Computed values

Ti (P6/mmm, #191), +0.75% uniaxial strain parallel to [0001] / TASK / density of states within about 0.2 eV of the Fermi level: 0.704 states/eV per atom / mean Fermi velocity: 2.444 10⁵ m/s
Sr2YAgSe4 (P2/m) / PBEsol / energy of formation: -1.58 eV/atom
C2CdN4Sr (R-3m, #166), m/n superlattice, m = 1, n = 1 / PBEsol / density: 3.895 g/cm³ / mean distance to the nearest neighbour: 1.548 Å / lattice constant a: 3.733 Å / lattice constant c: 29.68 Å / mean distance from Cd to its 6 nearest neighbours: 2.425 Å / mean distance from Sr to its 6 nearest neighbours: 2.549 Å
Mn3Co4Zn (R-3m) / r²SCAN / volume: 11.7 Å³/atom
AsB2Ga2PSb2 (C2, #5) / B3PW91 / calculated band gap: 1.27 eV
Zr3Ti3Sn2Si (P-62m) / HISS / volume: 19.5 Å³/atom
CdPbSn2Te4 (Pmmm, #47) / r²SCAN / density: 6.965 g/cm³ / mean distance to the nearest neighbour: 3.117 Å / lattice constant a: 4.465 Å / lattice constant b: 6.375 Å / lattice constant c: 8.940 Å / mean distance from Te to its 6 nearest neighbours: 3.170 Å
ordered HgSe0.8Te0.2 (R3m, #160) / r2SCAN+D3(BJ)-ATM / energy of formation: -0.22 eV/atom